Calculated properties

[DFT-r2SCAN] Y5Sn3Ge (P63/mcm): unscreened plasma energy of the conduction electrons = 1.65 eV, minimum Drude plasma frequency over polarization directions = 1.49 eV, lowest bulk plasmon energy = 13.90 eV, fraction of incident sunlight absorbed by an opaque specimen = 50 %, daylight transmission at 10 nm thickness = 26 %, spectral extent of optical hyperbolicity = 0.00 eV
[DFT-r2SCAN] YScAu2 (P4/mmm): unscreened plasma energy of the conduction electrons = 5.00 eV, minimum Drude plasma frequency over polarization directions = 3.78 eV, lowest bulk plasmon energy = 11.60 eV, −ε_1/ε_2 at 633 nm = 0.52, fraction of incident sunlight absorbed by an opaque specimen = 40 %, daylight transmission at 10 nm thickness = 54 %